Within transition-state theory on rev-vdW-DF2//r²SCAN+rVV10, dichlorodimethylsilane adsorbed on methylated amorphous SiO2 (a model of SiOCH), with 2.8 Si-CH3 and 1.4 OH per nm² (1.45 nm² cell) (remark: not checked against measurements; one patch of a glass that a learned potential made; the slab may have a lower form) is found to have an Arrhenius desorption activation energy of the intact molecule at 250 °C of 0.46 eV, a log10 of the molecular desorption rate constant in s⁻¹ at 150 °C of 10.9, a log10 of the molecular desorption rate constant in s⁻¹ at 250 °C of 12.0, a log10 of the molecular desorption rate constant in s⁻¹ at 350 °C of 12.7 and a log10 of the molecular desorption rate constant in s⁻¹ at 450 °C of 13.1.